intermetallic ZrReBe (Pnma)
functional: r²SCAN
V/N: 14.9 Å³ per atom

hafnium ruthenium silicide HfRu2Si2 (I4/mmm)
functional: r²SCAN
V/N: 15.3 Å³ per atom

thallium arsenide TlAs (P-3m1)
functional: r²SCAN
V/N: 27.2 Å³ per atom

lithium zirconium phosphide LiZrP (P63/mmc)
functional: r²SCAN
V/N: 14.8 Å³ per atom